compound & space group & case & functional & remark & vertical emission energy if radiative (hole capture at charge 0) [eV] \\
\hline
monoclinic HfO$_2$ & No. 14 & interstitial Ir atom, total magnetic moment 0 μB for q = +1 and 1 μB for q = 0 & r2SCAN meta-GGA & one charge is never the lowest (negative U); the host also self-traps holes; such energies were too low in their lab check & 2.16 \\